Simulation summary

| crystal | space group | system | method | formation enthalpy [eV atom⁻¹] |
|---|---|---|---|---|
| NixMg1−xMoO4 (x = 0.125) | #13 | random alloy | r2SCAN+U | -2.3 |
| PaTiCl6 | #12 | - | r2SCAN+U+rVV10 | -2.1 |
| Fe2.25Cu0.75Sn | P63/mmc | random alloy | r2SCAN | 0.1 |
| Sr(SeH)I | #186 | - | r2SCAN+rVV10 | -1.3 |